Computed values

K2Na2SSe (P4mm) by DFT (LDA) -> volume 25.2 A^3/atom
Ga4AlP4Sb (Imm2), -3% biaxial strain in the (001) plane by DFT-r2SCAN -> volume 21.1 A^3/atom
Nb2S3O (Pm) by rVV10 -> volume 18.9 A^3/atom
Li2SrSiO4 (I-42m) by HISS -> volume 11.0 A^3/atom
BaSeO3 (P21/m) by vdW-DF2 -> volume 19.1 A^3/atom
Sc4Au3In (R-3m), at 4.5 GPa by DFT (LDA) -> volume 18.2 A^3/atom
K2SrCd2S4 (C2/m) by DFT-PBEsol -> volume 26.7 A^3/atom
Ba4Cd (P-1) by DFT-r2SCAN -> volume 53.8 A^3/atom
HfPbSe3Te (P3m1), +0.8% biaxial strain in the (0001) plane by rVV10 -> volume 29.0 A^3/atom
CdZnS2 (Pmc21) by DFT-PBEsol -> volume 21.8 A^3/atom
TiNbVW (F-43m), +1.5% biaxial strain in the (001) plane by optB88-vdW -> volume 16.2 A^3/atom
NiCuTe (F-43m) by optB86b-vdW -> volume 16.7 A^3/atom